{"formula": "CoCN2", "sg": "P63/mmc", "xc": "r²SCAN", "Co 3d electron count per atom (filled states)": 7.3, "centroid of the occupied Co 3d PDOS (E_VBM = 0) [eV]": -2.40, "C 2p electron count per atom (filled states)": 1.9, "centroid of the occupied C 2p PDOS (E_VBM = 0) [eV]": -6.25, "N 2p electron count per atom (filled states)": 4.1, "centroid of the occupied N 2p PDOS (E_VBM = 0) [eV]": -5.27}
{"formula": "Ga2ZrF6", "sg": "C2/m", "xc": "r2SCAN+rVV10", "F 2p electron count per atom (filled states)": 5.5, "centroid of the occupied F 2p PDOS (E_VBM = 0) [eV]": -5.86}